According to DFT (r2SCAN), Ag4Zn5Al2 [P2/m] has a L* (CIELAB colour) of 89, a CIELAB a* of 0.00, a CIELAB b* of 1 and a chroma C* of 1.
At the r2SCAN+rVV10 level, Ba2Ag3SnSb4 [P-4m2] shows a L* (CIELAB colour) of 75, a CIELAB a* of -1, a CIELAB b* of -2 and a chroma C* of 2.
At the DFT (r2SCAN) level, Y2Ni2Sn [Immm] shows a L* (CIELAB colour) of 78, a CIELAB a* of -2, a CIELAB b* of 6 and a chroma C* of 6.
According to DFT (r2SCAN), Y3Co2Sn7 [Cmmm] has a L* (CIELAB colour) of 80, a CIELAB a* of -1, a CIELAB b* of 1 and a chroma C* of 1.
According to DFT (r2SCAN), SrPdCuSb2 [P4/nmm] has a L* (CIELAB colour) of 69, a CIELAB a* of 17, a CIELAB b* of 8 and a chroma C* of 19.
According to DFT (r2SCAN), AgAu5Zn6 [Immm] has a L* (CIELAB colour) of 86, a CIELAB a* of 3, a CIELAB b* of 2 and a chroma C* of 3.
According to DFT (r2SCAN), Sc4RhPd2Zn [R-3m] has a L* (CIELAB colour) of 71, a CIELAB a* of 2, a CIELAB b* of 15 and a chroma C* of 15.
According to r2SCAN+rVV10, Ba2Ag3InBi4 [P-4m2] has a L* (CIELAB colour) of 75, a CIELAB a* of 0.00, a CIELAB b* of -1 and a chroma C* of 1.